## RuNiSi4 (C2/m)
GGA-PBE results
density of states within about 0.4 eV of the Fermi level: 0.275 states/eV per atom

## VSi5C6 (P-4m2)
GFN1-xTB (tight binding) results
density of states within about 0.4 eV of the Fermi level: 0.383 states/eV per atom